First-principles data

Within rev-vdW-DF2, an ultrathin sheet of GeBi2Te4 (R3m) (1L) (remark: doubtful) is found to have an electron affinity (EA) of 4.43 eV.

Within PBE+D3(BJ), a (111) film of Na2S (about 11 Å thick, with K for the outermost Na) is found to have an electron affinity (EA) of 0.92 eV.

As measured, Ga2O3 (C2/m) has an electron affinity of 4 eV (approximate). an α-Ga2O3(0001) slab (4.5 Å thick film) was studied in PW91, where its electron affinity (EA) equals 4.00 eV.

a ZnCdSeTe(11-20) slab (P3m1) (8.7 Å thick film) was studied in DFT (PBE), where its electron affinity (EA) equals 3.97 eV.

An ultrathin sheet of MoS2 was studied in DFT (PBE), where its electron affinity (EA) equals 4.30 eV.

an AlGa2PAs2(010) slab (Imm2) (18.0 Å thick film) was studied in DFT (PBE), where its electron affinity (EA) equals 4.15 eV.

Experiment gives the (110) surface of GaP (F-43m) an electron affinity of 3.45 eV (single crystal, (110) face, cleaved surface, approximate preliminary value, photoemission). a 3C-GaP(110) slab (3.9 Å thick film) was studied in r2SCAN meta-GGA, where its electron affinity (EA) equals 3.67 eV.

Within DFT (PBEsol), a VInC2(10-10) slab (P6_3mc) (5.9 Å thick film) is found to have an electron affinity (EA) of 4.66 eV.

An ultrathin sheet of Li4OI2 (I4/mmm) (1L) was studied in r2SCAN+rVV10, where its electron affinity (EA) equals 1.12 eV.

a Zn2Hg3Se2Te3(11-20) slab (R3m) (8.9 Å thick film) was studied in r2SCAN+D3(BJ)-ATM, where its electron affinity (EA) equals 4.29 eV.

A film, in (110) orientation, of PbSe (ca. 13 Å thick, outermost lead exchanged for tin) was studied in DFT-LDA, where its electron affinity (EA) equals 4.49 eV.

The (010) surface of TlAlPAs (Pm) (14.6 Å film) was studied in DFT (PBE), where its electron affinity (EA) equals 4.36 eV.

an Ag2BaS2(11-20) slab (P-3m1) (6.5 Å thick film) was studied in DFT (PBE), where its electron affinity (EA) equals 2.74 eV.

a GaRu2P(100) slab (P2_1) (4.7 Å thick film) was studied in DFT (PBE), where its electron affinity (EA) equals 4.61 eV.

The (100) surface of In5P2As2Sb (I-4m2) (4.3 Å film) was studied in DFT (PBEsol), where its electron affinity (EA) equals 3.75 eV.

Within r2SCAN meta-GGA, a ZnCdTe2(11-20) slab (P3m1) (11.0 Å thick film) is found to have an electron affinity (EA) of 3.48 eV.

Within LAK, a chalcopyrite BeSiAs2(110) slab (I-42d) (7.5 Å thick film) is found to have an electron affinity (EA) of 4.64 eV.

Within DFT (PBEsol), an Al4GaAs5(010) slab (Cm) (8.0 Å thick film) is found to have an electron affinity (EA) of 4.29 eV.

A film, in (100) orientation, of AlKF4 (≈7-Å-thick layer with the outermost F substituted by Cl, indices in the ordered crystal's lattice basis) was studied in PBE+D4, where its electron affinity (EA) equals 2.66 eV.

As measured, the (110) surface of AlSb (F-43m) has an electron affinity of 3.65 eV (single crystal, (110) face, photoelectric threshold minus gap). Within DFT (PBE), a cubic AlSb(110) slab (19.6 Å thick film) is found to have an electron affinity (EA) of 4.20 eV.

Within r2SCAN+D3(BJ)-ATM, a BSbO4(110) slab (I4_1/amd) (4.4 Å thick film) is found to have an electron affinity (EA) of 6.31 eV.

a ZnCd2MgTe4(010) slab (Cm) (4.6 Å thick film) was studied in DFT (PBE), where its electron affinity (EA) equals 3.33 eV.

Within DFT-LDA, an AgLiF2(100) slab (Pmn2_1) (9.4 Å thick film) is found to have an electron affinity (EA) of 5.31 eV.

An ultrathin sheet of GeWTe3 was studied in revPBE, where its electron affinity (EA) equals 4.07 eV.

Within r2SCAN+D4, an AlGaAsP(010) slab (Cm) (11.8 Å thick film) is found to have an electron affinity (EA) of 4.20 eV.

a hexagonal-diamond Ge(11-20) slab (P6_3/mmc) (H-terminated 8.0 Å slab) was studied in rSCAN, where its electron affinity (EA) equals 3.19 eV.

Within DFT (PBEsol), the (100) surface of Ga4AlP4As (Imm2) (5.8 Å film) is found to have an electron affinity (EA) of 5.09 eV.

The (11-20) surface of Ga3Al2Sb5 (R3m) (4.3 Å film) was studied in DFT (PBEsol), where its electron affinity (EA) equals 3.84 eV.

The (0001) surface of alpha-quartz GeO2 (P3221) (5.7 Å film) was studied in DFT (PBEsol), where its electron affinity (EA) equals 6.06 eV.

Experimentally, HfO2 (phase not stated) has an electron affinity of 2.7 eV. Within HSE06@PBE, a HfO2(100) slab (Pca2_1) (7.8 Å thick film) (remark: doubtful: a label or description may not fit the structure that was computed) is found to have an electron affinity (EA) of 2.53 eV.

In experiments on BaO (Fm-3m), the electron affinity is 1 eV. a rock-salt BaO(110) slab (9.8 Å thick film) was studied in DFT (PBEsol), where its electron affinity (EA) equals 1.22 eV.

Within PBE+D3, a CdO(110) slab (F-43m) (5.4 Å thick film) is found to have an electron affinity (EA) of 4.58 eV.